Formula; Symmetry; System; Theory; Remark; Result
IrZr; Cmcm; -; r²SCAN+SOC; -; electronic density of states near the Fermi level (within about 0.2 eV) 0.692 states/eV per atom
CuNiTiSi2; I-4m2; -; TM; -; electronic density of states near the Fermi level (within about 0.2 eV) 0.375 states/eV per atom
AlRhNi2; P4/mmm; -; LDA; -; "electronic density of states near the Fermi level (within about 0.2 eV) 1.199 states/eV per atom; Fermi velocity averaged over the Fermi surface 2.693 10⁵ m/s; highest spin moment of any atom 0.000 μB"
AgLuO; P4/nmm; -; LDA; -; electronic density of states near the Fermi level (within about 0.2 eV) 0.175 states/eV per atom
HfNi3Zn4; I4/mmm; on the lattice of HfTi3Zn4; LDA; -; "electronic density of states near the Fermi level (within about 0.2 eV) 1.076 states/eV per atom; highest spin moment of any atom 0.000 μB"
InZnY2; Fm-3m; ε_biax = +1.5% in the (110) plane, all other strains zero; LDA; -; "electronic density of states near the Fermi level (within about 0.2 eV) 0.780 states/eV per atom; Fermi velocity averaged over the Fermi surface 3.109 10⁵ m/s"
FeV2NbTi2; C2/m; (100) in-plane biaxial strain of -4.5%; PBEsol; -; "electronic density of states near the Fermi level (within about 0.2 eV) 0.870 states/eV per atom; strain-induced change in total energy 53.02 meV atom⁻¹; average of the two in-plane principal stresses (tension taken as positive) -13.19 GPa"
BaPd2P4; I4/mmm; on the lattice of BaNi2P4; LDA; -; electronic density of states near the Fermi level (within about 0.2 eV) 0.273 states/eV per atom
CoTi2; I4/mmm; -; r²SCAN+SOC; -; "electronic density of states near the Fermi level (within about 0.2 eV) 0.769 states/eV per atom; highest spin moment of any atom 1.237 μB; maximum on-site orbital magnetic moment (absolute value) 0.038 μB"
Fe2LaC2; I4/mmm; (001) in-plane biaxial strain of +4.5%; HSE06; -; "electronic density of states near the Fermi level (within about 0.2 eV) 0.284 states/eV per atom; strain-induced change in total energy 63.69 meV atom⁻¹; average of the two in-plane principal stresses (tension taken as positive) 18.22 GPa"
RhVNb2; P4/mmm; ε_biax = +4.5% in the (001) plane, all other strains zero; revTPSS; -; "electronic density of states near the Fermi level (within about 0.2 eV) 0.988 states/eV per atom; Fermi velocity averaged over the Fermi surface 2.877 10⁵ m/s; strain-induced change in total energy 85.63 meV atom⁻¹; average of the two in-plane principal stresses (tension taken as positive) 17.84 GPa"
CaZr2Ag2; I4/mmm; -; MS1; -; electronic density of states near the Fermi level (within about 0.2 eV) 1.109 states/eV per atom
PbSnGe4; Imm2; [010], [100] shear strain component = +4.5%; PBEsol; -; "electronic density of states near the Fermi level (within about 0.2 eV) 0.183 states/eV per atom; strain-induced change in total energy 3.061 meV atom⁻¹; shear stress σ_s 0.785 GPa"
Ga2PN; P4/mmm; -1.2% biaxial strain in the (001) plane; LAK; -; "electronic density of states near the Fermi level (within about 0.2 eV) 0.360 states/eV per atom; Fermi velocity averaged over the Fermi surface 5.264 10⁵ m/s; strain-induced change in total energy 3.498 meV atom⁻¹; average of the two in-plane principal stresses (tension taken as positive) -3.675 GPa"
Y4Ru3In; P4/mmm; on the lattice of Sc4Ru3In; LDA; -; electronic density of states near the Fermi level (within about 0.2 eV) 0.526 states/eV per atom
LaAg2Al3; P6/mmm; -; HSE06; -; "electronic density of states near the Fermi level (within about 0.2 eV) 0.255 states/eV per atom; G_VRH 52.85 GPa; Hill Young's modulus E_H 131.4 GPa; single-crystal elastic constant C11 147.0 GPa; single-crystal elastic constant C12 55.14 GPa; single-crystal elastic constant C13 48.69 GPa"
Ge5C3; Cm; (001) in-plane biaxial strain of +1%; LDA; -; "electronic density of states near the Fermi level (within about 0.2 eV) 0.105 states/eV per atom; strain-induced change in total energy 1.929 meV atom⁻¹; average of the two in-plane principal stresses (tension taken as positive) 2.318 GPa"
AlBNAs; Pmm2; -; HISS+SOC; -; "electronic density of states near the Fermi level (within about 0.2 eV) 0.155 states/eV per atom; Fermi velocity averaged over the Fermi surface 9.822 10⁵ m/s"
Au5Os; Cmmm; -; r²SCAN+rVV10; -; electronic density of states near the Fermi level (within about 0.2 eV) 0.679 states/eV per atom
Al4N3As; Pmm2; with the lattice vectors of Ga4N3As; rMS-RPBEl; -; electronic density of states near the Fermi level (within about 0.2 eV) 0.095 states/eV per atom
Ru4Sc2BCSi2; Amm2; with the lattice vectors of Sc2Co4BCSi2; AM05; -; electronic density of states near the Fermi level (within about 0.2 eV) 0.534 states/eV per atom
LaIrZn; P-6m2; +2.4% uniaxial strain along [1-100]; r²SCAN+SOC; -; "electronic density of states near the Fermi level (within about 0.2 eV) 0.473 states/eV per atom; Fermi velocity averaged over the Fermi surface 3.949 10⁵ m/s; strain-induced change in total energy -0.466 meV atom⁻¹; uniaxial stress (tension positive) -0.472 GPa"
ε-Ti2N; P42/mnm; -; PBEsol; -; "electronic density of states near the Fermi level (within about 0.2 eV) 0.476 states/eV per atom; polarization-averaged intraband plasma energy 3.908 eV; Drude ħω_p (ab-plane component) 3.174 eV; c-axis Drude plasma frequency 5.066 eV; direction-averaged ρλ 12.63 10⁻¹⁶ Ω m²; bulk resistivity × MFP, basal plane 19.47 10⁻¹⁶ Ω m²"
ilmenite IrMnO3; -; -; vdW-DF2; not the ground state; "electronic density of states near the Fermi level (within about 0.2 eV) 0.827 states/eV per atom; highest spin moment of any atom 3.922 μB"